Computed values

formula & space group & case & functional & CRTA Seebeck coefficient α at 600 K for 10¹⁹ cm⁻³ electron doping [uV/K] & electron conductivity effective mass at 600 K and a carrier concentration of 10¹⁹ cm⁻³ [m0] & Nv*K* for 10¹⁹ electrons/cm³ at T = 600 K & n-type PF_max (600 K, τ = 10 fs) [μW/(cm K²)] & best-axis power factor S²σ at optimal electron doping at 600 K for a relaxation time of 10 fs [μW/(cm K²)] & peak σS² along the most favorable axis relative to σS² along the least favorable axis at equal n-type doping (600 K) \\
\hline
Cu2InAlS4 & I-4, No. 82 & temperature: 600, bands: hse06, doping: 19 & Boltzmann transport at a constant relaxation time (r²SCAN's bands fitted to HSE06's, with spin-orbit coupling) & -204 & 0.26 & 0.8 & 5.1 & 5.3 & 1.2 \\
Lu3Au3Sb4 & I-43d, No. 220 & temperature: 600, bands: hse06, doping: 19 & Boltzmann transport at a constant relaxation time (r²SCAN's bands fitted to HSE06's, without spin-orbit coupling) & -379 & 0.28 & 6.1 & 37.3 & 37.3 & 1.0 \\
Sr4Cu2O7 & P21/c & temperature: 600, bands: hse06, doping: 19 & Boltzmann transport at a constant relaxation time (r²SCAN's bands fitted to HSE06's, with spin-orbit coupling) & -542 & 6.13 & 0.4 & 8.7 & 13.3 & 2.7 \\
Cu2HgSiS4 & I-42m, No. 121 & temperature: 600, bands: hse06, doping: 19 & Boltzmann transport at a constant relaxation time (r²SCAN's bands fitted to HSE06's, with spin-orbit coupling) & -208 & 0.26 & 0.9 & 5.5 & 6.8 & 2.4 \\
half-Heusler ScNiSb & F-43m, No. 216 & temperature: 600, bands: hse06, doping: 19 & Boltzmann transport at a constant relaxation time (r²SCAN's bands fitted to HSE06's, with spin-orbit coupling) & -353 & 0.59 & 5.7 & 49.8 & 49.8 & 1.0 \\